Simulation summary

## Br₆MnPuRb (P3̄1c)
r²SCAN+U+rVV10 results
mean electron effective mass: 35.00 m_e

## C₆H₁₀Cl₂N₂ (P1̄)
r²SCAN+rVV10 results
mean electron effective mass: 5.40 m_e